First-principles data

PBE0 gives trigonal Ca7 Cd1 Mg4 O12 (space group P3m1) a net magnetic moment μ of 0.00 μ_B/atom.
r²SCAN+U+rVV10 predicts that monoclinic Na2 Ni3 O5 (space group C2/m) (remark: the magnetic order is undecided) has a net magnetic moment μ of 0.40 μ_B/atom.
r2SCAN predicts that tetragonal Al2 La1 Pd2 (space group P4/nmm) has a net magnetic moment μ of 0.00 μ_B/atom.
r2SCAN gives orthorhombic Dy1 Rh1 Sb1 (space group Pnma) (remark: 4f moments left out) a net magnetic moment μ of 0.00 μ_B/atom.